Computed values

* amorphous indium-zinc oxide (1:2 In:Zn), O atom (bonded to 4 Zn; 2.68 Å from the defect) at an O vacancy holding one H (charge +1; as H on metal; the missing O was bonded to 1 In and 3 Zn; nearest metals Zn at 1.7 Å, In at 1.9 Å, Zn at 2.2 Å, Zn at 2.7 Å and In at 3.3 Å): DFT (r2SCAN) (remark: not checked against measurements; a learned potential made the glass; without the cell's charged background, about 0.2 eV higher per unit of positive charge; with the core hole its sign may differ) O 1s binding energy shift in the initial-state approximation, relative to the O mean in the pristine film 0.18 eV, O 1s BE shift (initial state only, same atom, defective minus pristine) -0.01 eV
* fluorinated α-Al2O3(0001) with 10.2×10¹⁴ F/cm², reaction Al(dmae)* + F* + Hdmae(g) → Al(dmae)2* + HF(g) (dmae = 2-dimethylaminoethoxide) at a top Al atom (originally bonded to 3 F and 3 O), restructured surface, 1.37 nm² supercell: HSE06-D3(BJ)//r2SCAN+rVV10 (remark: not checked against measurements; the surface has many rebuilt forms, and lower ones may exist) ΔE of ligand uptake -0.54 eV
* the reaction Mo((CH3)3CN)2(N(CH3)2)2* → Mo((CH3)3CN)(N(CH3)2)2* + (CH3)3CN* on Mo(321) precovered with 3.0 N(CH3)2 per nm², 1.67 nm² cell: RPBE//rev-vdW-DF2 (remark: the program warned about an electronic state; an adsorbed state may be short-lived; the saddle has no imaginary mode on a rigid slab; the reactant is unbound in this method, so this means little) activation barrier relative to the adsorbed reactant 7.38 eV
* diffusion of the interstitial H in bulk B20 CoSi: RPBE (remark: the same calculation in r2SCAN missed its lab check) migration energy barrier 0.86 eV